Calculated properties

According to HSE06 with spin–orbit coupling, n-type carriers in BZO (BaZrO3) (I4/mcm) has a 900 K Seebeck coefficient when doped to 1e+18 carriers per cubic centimeter of -688 μV/K, a 900 K Seebeck coefficient when doped to 1e+19 carriers per cubic centimeter of -490 μV/K, a 900 K Seebeck coefficient when doped to 1e+20 carriers per cubic centimeter of -296 μV/K and a 900 K Seebeck coefficient when doped to 1e+21 carriers per cubic centimeter of -128 μV/K.

At the HSE06 with spin–orbit coupling level, n-type carriers in caesium octahydrotriborate (CsB3H8) (Cmcm) shows a 900 K Seebeck coefficient when doped to 1e+18 carriers per cubic centimeter of -782 μV/K, a 900 K Seebeck coefficient when doped to 1e+19 carriers per cubic centimeter of -584 μV/K, a 900 K Seebeck coefficient when doped to 1e+20 carriers per cubic centimeter of -388 μV/K and a 900 K Seebeck coefficient when doped to 1e+21 carriers per cubic centimeter of -202 μV/K.

At the r2SCAN with spin–orbit coupling level, p-type conduction in Cu2SiO3 (Cmc21) shows a 900 K Seebeck coefficient when doped to 1e+18 carriers per cubic centimeter of 840 μV/K, a 900 K Seebeck coefficient when doped to 1e+19 carriers per cubic centimeter of 643 μV/K, a 900 K Seebeck coefficient when doped to 1e+20 carriers per cubic centimeter of 446 μV/K and a 900 K Seebeck coefficient when doped to 1e+21 carriers per cubic centimeter of 256 μV/K.

At the r2SCAN with spin–orbit coupling level, p-type conduction in trilithium niobate (Li3NbO4) (Pmn21) (remark: The holes are so heavy that they may hop rather than move in bands, which the calculation assumes) shows a 900 K Seebeck coefficient when doped to 1e+18 carriers per cubic centimeter of 932 μV/K, a 900 K Seebeck coefficient when doped to 1e+19 carriers per cubic centimeter of 734 μV/K, a 900 K Seebeck coefficient when doped to 1e+20 carriers per cubic centimeter of 535 μV/K and a 900 K Seebeck coefficient when doped to 1e+21 carriers per cubic centimeter of 338 μV/K.